Simulation summary

[HISS] Na2LiPSe4 [I-4]: theoretical smallest direct gap = 2.796 eV
[optB86b-vdW] intermetallic VPd (001) surface [#129], 17.8 Å thick film (remark: doubtful: it includes the strain energy of another functional's geometry): surface energy = 1.92 J/m²
[GAM] intermetallic Ta4CuGa [#124], W_Ta center, 1-in-16 replacement: density of states within about 0.4 eV of the Fermi level = 0.729 states/eV per atom
[HISS] CaLa2PdPt2Sn3 [#38]: density of states within about 0.2 eV of the Fermi level = 0.304 states/eV per atom
[PBEsol] intermetallic MnCo2Al [#123], Si_Al center, 1-in-8 replacement: density of states within about 0.4 eV of the Fermi level = 0.537 states/eV per atom, spin polarisation near the Fermi level = 66.92 %, net spin moment of the cell = 33.09 μB, largest spin moment on one atom = 2.752 μB
[HISS] GeO8TiZr2 (010) surface [#44], 9.9 Å thick film: electron affinity = 4.63 eV
[HSE06] TiNiSi-type GeMnNi (010) surface, 5.4 Å thick film: density of states within about 0.2 eV of the Fermi level = 0.299 states/eV per atom, spin polarisation near the Fermi level = 18.63 %, largest spin moment on one atom = 4.314 μB
[mBEEF] silver telluride (Ag3Te) [#194] (remark: doubtful: it includes the strain energy of another functional's geometry): formation energy = 0.01 eV per atom
[HLE16] AlIn3N3P [#8]: theoretical band gap = 0.76 eV
[PBEsol] BrLuO, sheet: ionization potential = 7.04 eV
[PET-OMAD-S (machine-learned potential)] intermetallic Mg2Hf2Ti [#139], H_i (q = 0) center, vs. pure elements, 25 atoms/cell: formation energy = -0.71 eV
[r²SCAN] K2GeCl6 [I4/m], neutral K vacancy, 36-atom cell (remark: doubtful: the moment doesn't fit the electron count, so bands are partly filled on this k-mesh): net spin moment of the cell = 0.764 μB, largest spin moment on one atom = 0.033 μB
[r²SCAN] zirconium palladium silicide (ZrPdSi) [#189], (10-10) face, 22.8 Å thick film: mean distance to the nearest neighbour = 2.585 Å, distance between the film's outermost nuclei = 21.87 Å, shortest distance between two atoms = 2.471 Å
[rev-vdW-DF2] magnesium rhodium silicide (Mg2RhSi) [#194], (10-10) face, 10.8 Å thick film (remark: doubtful: it includes the strain energy of another functional's geometry): surface energy = 1.72 J/m²
[r²SCAN] intermetallic TaMn2Fe2Cd [#5] (remark: doubtful: it includes the strain energy of another functional's geometry): energy of mixing from TaFe4Cd and TaMn4Cd in the F-43m structure = -5.472 meV/atom
[r²SCAN] HfTi7Ta4Fe4 [C2/m]: density = 9.577 g/cm³, mean distance to the nearest neighbour = 2.673 Å, lattice constant a = 6.095 Å, lattice constant b = 13.64 Å, lattice constant c = 6.094 Å, β of the conventional cell = 90.21 °
[HSE06] Ga4NP2As [Pmm2], Si substituting for As, 1 in 4: theoretical widest gap near the Fermi level = 0.381 eV, theoretical gap between filled and empty levels = 0.000 eV
[LDA] AlB2-type YB2 [P6/mmm], Pb substituting for Y, 1 in 8 (remark: doubtful: it includes the strain energy of another functional's geometry): substitution energy = 3.89 eV
[HSE06] Rb2GeAs2 [Ibam], S substituting for As, 1 in 12: lattice constant a = 7.344 Å, lattice constant b = 13.91 Å, lattice constant c = 6.678 Å, change in volume per atom = 0.128 %
[r²SCAN] zirconium sulfide (ZrS2), Se_S center in a sheet, doped with 5.56% selenium: electron affinity = 5.22 eV
[HSE06] Cd5SSe2Te2 [#44]: density = 5.468 g/cm³, mean distance to the nearest neighbour = 2.655 Å, lattice constant a = 4.422 Å, lattice constant b = 22.21 Å, lattice constant c = 6.231 Å, mean distance from S to its 4 nearest neighbours = 2.589 Å
[GAM] yttrium copper arsenide (YCuAs2) [#139], (100) face, 5.8 Å thick film: density of states within about 0.2 eV of the Fermi level = 0.554 states/eV per atom
[HSE06] gallium aluminum selenide (GaAlSe3), sheet: theoretical widest gap near the Fermi level = 2.968 eV, theoretical gap between filled and empty levels = 2.968 eV
[LDA] iron aluminum gallium boride (Fe6AlGaB) [#174]: density of states within about 0.4 eV of the Fermi level = 0.770 states/eV per atom, spin polarisation near the Fermi level = -29.11 %, largest spin moment on one atom = 2.183 μB
[B3LYP] rubidium thallium zinc antimonide (RbTlZn2Sb2) [#164], V_Zn (q = 0) center, supercell size: 24 atoms: theoretical widest gap near the Fermi level = 0.582 eV, theoretical gap between filled and empty levels = 0.000 eV
[PBEsol] intermetallic YCuZn (10-10) surface [#189], 18.3 Å thick film: surface energy = 1.64 J/m²
[r²SCAN+rVV10] FeZn [P4/mmm], (110) surface, 7.1 Å film: net magnetic moment = 1.31 μB per atom
[r²SCAN] intermetallic SrMg5Zn2 [#71]: density of states within about 0.4 eV of the Fermi level = 0.451 states/eV per atom
[r²SCAN] intermetallic MgNi4Ga3 (10-10) surface [#166], 5.9 Å thick film: mean distance to the nearest neighbour = 2.396 Å, distance between the film's outermost nuclei = 5.378 Å, shortest distance between two atoms = 2.250 Å
[PBEsol] copper cobalt nickel sulfide (CuCoNiS4) [#74], V_S (q = 0) center (next to 2 Co, 1 Cu and 1 Ni), vs. pure elements, 28 atoms/cell: formation energy = 1.81 eV
[PET-OMat-S (machine-learned potential)] BiCsSTe [#160]: bulk modulus = 28 GPa
[r²SCAN+rVV10] Rb2PdF3Br [Amm2], (110) surface, 9.0 Å film (remark: doubtful: it includes the strain energy of another functional's geometry): surface energy = 0.36 J/m²